Computed values

amorphous indium gallium zinc oxide with an atomic ratio of In:Ga:Zn = 1:2:1, O atom (bonded to 1 In, 2 Ga and 1 Zn; 3.88 Å from the defect) at an O vacancy holding one H (charge -1; as H on metal; the missing O was bonded to 3 Ga; nearest metals Ga at 1.4 Å, Zn at 2.0 Å, Ga at 2.3 Å, Zn at 3.0 Å and Ga at 3.2 Å)
functional: LAK on r²SCAN geometries
remark: such values missed their lab check; a learned potential made the glass; metals trap two of the electrons, and in HSE06 such forms are almost never as stable as charge +1
quadrupole coupling C_Q of ¹⁷O: 1.91 MHz

amorphous indium gallium zinc oxide with an atomic ratio of In:Ga:Zn = 1:1:4, O atom (bonded to 2 Ga and 1 Zn at 1.86 to 1.89 Å), defect-free, quenched sample 3
functional: LAK on r²SCAN geometries
remark: such values missed their lab check; a learned potential made the glass
quadrupole coupling C_Q of ¹⁷O: 5.04 MHz

amorphous InGaZnO4 (cooled at 270 K/ps), O atom (bonded to 3 In and 1 Zn; 2.61 Å from the defect) at an O vacancy (charge 0; the missing O was bonded to 1 In and 2 Ga; nearest metals Ga at 1.4 Å, Ga at 1.5 Å, In at 2.3 Å, In at 3.3 Å and In at 3.7 Å)
functional: HSE06 on r²SCAN geometries
remark: such values missed their lab check; a learned potential made the glass; includes a lasting rearrangement of the glass
quadrupole coupling C_Q of ¹⁷O: -2.79 MHz

amorphous In-Zn mixed oxide with a molar In-to-Zn ratio of 1:3, O atom (of a hydroxyl; neighbours Zn at 2.05 Å (which has 4 O), In at 2.21 Å (6 O), Zn at 2.25 Å (5 O); H at 0.989 Å; 0.99 Å from the defect) at interstitial H (charge -1; as a hydroxyl; nearest metals Zn at 2.0 Å, Zn at 2.2 Å, Zn at 2.6 Å, In at 2.6 Å and Zn at 2.7 Å)
functional: HSE06 on r²SCAN geometries
remark: such values missed their lab check; a learned potential made the glass; it may ionize in a larger cell; metals trap two of the electrons, and in HSE06 such forms are almost never as stable as charge +1
quadrupole coupling C_Q of ¹⁷O: -4.41 MHz
field-gradient asymmetry η: 0.30

amorphous indium gallium zinc oxide with an atomic ratio of In:Ga:Zn = 1:3:6, O atom (bonded to 1 Ga and 3 Zn; 3.92 Å from the defect) at interstitial H (charge +1; as a hydroxyl; nearest metals Ga at 2.4 Å, Zn at 2.4 Å, Ga at 2.6 Å, In at 2.9 Å and Ga at 3.1 Å)
functional: LAK on r²SCAN geometries
remark: such values missed their lab check; a learned potential made the glass
quadrupole coupling C_Q of ¹⁷O: 2.78 MHz

amorphous Ga2O3, O atom (bonded to 3 Ga at 1.86 to 1.91 Å) (the higher in coupling of 2 such), defect-free, quenched sample 2
functional: r²SCAN with semicore states
remark: such values missed their lab check; a learned potential made the glass
quadrupole coupling C_Q of ¹⁷O: 6.03 MHz

amorphous In-Zn mixed oxide with a molar In-to-Zn ratio of 1:5, O atom (bonded to 4 Zn; to 5 Zn without the defect; 2.98 Å from the defect) at an O vacancy (charge 0; the missing O was bonded to 4 Zn; nearest metals Zn at 1.4 Å, Zn at 1.7 Å, Zn at 2.1 Å, Zn at 2.5 Å and Zn at 3.6 Å)
functional: LAK on r²SCAN geometries
remark: such values missed their lab check; a learned potential made the glass
quadrupole coupling C_Q of ¹⁷O: -2.85 MHz

amorphous In-Ga mixed oxide with a molar In-to-Ga ratio of 1:2, O atom (bonded to 2 In and 2 Ga; 3.15 Å from the defect) at interstitial H (charge +1; as a hydroxyl; nearest metals Ga at 2.4 Å, Ga at 2.5 Å, In at 2.6 Å, In at 2.9 Å and In at 3.1 Å)
functional: r2SCAN
remark: such values missed their lab check; a learned potential made the glass
quadrupole coupling C_Q of ¹⁷O: -2.98 MHz
field-gradient asymmetry η: 0.83